{"formula": "Se for Si in plane 2 (site 2, with 4 Si as neighbours) at a contact of amorphous Ni0.50Si0.50 on Si, sample 4", "xc": "a tunnelling model on r2SCAN (VASP, relaxed)", "log10(ρc [Ω·cm²])": -9.33}
{"formula": "indium impurity in a cavity of the amorphous Ti0.50Si0.50 overlayer at its contact with the silicon substrate (site 1, neighbouring 1 Ti and 8 Si, sample 25)", "xc": "r2SCAN (VASP, relaxed, spin orbit: False)", "ΔE_seg (bulk reference) [eV]": -1.15, "shift in the Schottky barrier for electrons [eV]": 0.153, "V_doped − V_undoped [Å3]": 8.88}
{"formula": "O/Nb(110) system after a total O2 exposure of 1 L at T = 350 K", "xc": "kinetic Monte Carlo on PET-MAD (a learned potential)", "atomic oxygen coverage Θ [ML]": 0.34}
{"formula": "a Σ5 twist (100) grain boundary in Cu with its roomy atom taken out", "xc": "r2SCAN", "average segregation energy per defect [eV]": -0.747, "grain-boundary energy γGB [J/m2]": 1.04, "excess volume [Å]": 0.428}
{"formula": "Si-site Ga at the junction of amorphous Ti0.50(Si,Ge)0.50 with Si0.5Ge0.5 (sample no. 10, layer 3, site no. 1, local environment: 2 Ge, 2 Si)", "xc": "r2SCAN (VASP, relaxed)", "ΔE_seg (bulk reference) [eV]": -0.374, "shift in the Schottky barrier for electrons [eV]": 0.347, "V_doped − V_undoped [Å3]": -1.42}
{"formula": "surface oxygen on a monolayer Ru film on Pt(111) after 1 × 10⁻⁶ Torr·s of O2 at 600 K", "xc": "kinetic Monte Carlo on BEEF-vdW (Quantum ESPRESSO)", "atomic oxygen coverage Θ [ML]": 0.15}
{"formula": "a Σ9(221) grain boundary in Ir with H in hole 1 and H in hole 2 and H in hole 3", "xc": "r2SCAN (VASP, on a learned potential's structure, mesh ang: 32)", "average segregation energy per defect [eV]": -0.664}
{"formula": "B for Si in the film (site 11, with 7 Ti and 2 Si as neighbours) at a contact of amorphous Ti0.50Si0.50 on Si, sample 7", "xc": "r2SCAN", "V_doped − V_undoped [Å3]": -7.97, "residual energy after dopant removal [eV]": 0.00094, "magnitude of the residual volume change after removing the dopant [Å3]": 0.047}
{"formula": "adsorbed oxygen on a single-layer Rh skin on Pt(111)", "xc": "r2SCAN (our DFT code, four layers)", "ΔE_ads(O, θ = 1/4 ML) [eV]": -2.71, "adsorption energy E_ads of the O added between 1/4 and 1/2 ML [eV]": -2.18, "differential Ead of O (θ from 1/2 to 1 ML) [eV]": -1.70, "ω⊥ of adsorbed O at θ = 1/4 ML [1/cm]": 434}
{"formula": "(10-13) ruthenium grain boundary", "xc": "LDA (VASP, on a learned potential's structure, mesh ang: 32)", "grain-boundary energy γGB [J/m2]": 0.872}
{"formula": "Si-site Sb at the junction of amorphous Ti0.33(Si,Ge)0.67 with Si0.5Ge0.5 (sample no. 4, layer 3, site no. 2, local environment: 1 Ge, 3 Si)", "xc": "r2SCAN (VASP, relaxed)", "ΔE_seg (bulk reference) [eV]": -0.477, "shift in the Schottky barrier for electrons [eV]": -0.385, "V_doped − V_undoped [Å3]": 8.69}
{"formula": "Si hopping along O-Si⁴⁺-O at a Si(001)/SiO2 interface, model A (around 22: Si-O-Si 148° and 130°)", "xc": "PET-MAD (a learned potential)", "defect formation energy E_form, taking the atom in crystalline silicon as the reference [eV]": 3.72, "reaction energy ΔE for the diffusion step [eV]": 0.288}